Simulation summary

NiCrF6 (space group R-3, #148), in the NiMoF6 lattice; hybrid DFT (HSE06); net moment: 0.00 μB per atom
Co2Ir2Ni (space group Cm); PBEsol+SOC; net moment: 0.61 μB per atom
Pt7Ni2 (space group P-31m, #162), (11-20)-plane biaxial strain: +2.4%; EV93; net moment: 0.43 μB per atom
KOsF6 (space group R-3); MS0; net moment: 0.38 μB per atom